DFT results

Compound & Symmetry & Case & Functional & Remark & Result \\
\hline
SnCdSe$_2$ & P4/mmm & cadmium-site indium (In$_\text{Cd}$), substitution level 1/8 & DFT (LDA) & doubtful: it includes the strain energy of another functional's geometry & energy of substitution -0.09 eV \\
2H-copper indium oxide & P6$_3$/mmc & neutral oxygen vacancy (V$_\text{O}$), 32-atom supercell, elemental reference states & DFT-PBE & - & defect formation enthalpy ΔH$_f$ 3.69 eV \\